Calculated properties

[r2SCAN] low-density amorphous InGaZnO₄ (5.53 g/cm³), Ga atom (bonded to 4 O; 3.27 Å from the defect) at an O vacancy holding one H (charge +1; as H on metal; the missing O was bonded to 1 In, 2 Ga and 1 Zn; nearest metals Ga at 1.7 Å, In at 2.5 Å, Ga at 2.6 Å, Zn at 2.7 Å and Ga at 3.4 Å) (remark: not checked against measurements; a learned potential made the glass; without the cell's charged background, about 0.2 eV higher per unit of positive charge; with the core hole its sign may differ): initial-state contribution to the Ga 1s binding energy shift from the average over Ga atoms in the defect-free film = -0.49 eV, initial-state ΔBE(Ga 1s) vs. the same atom without the defect = -0.28 eV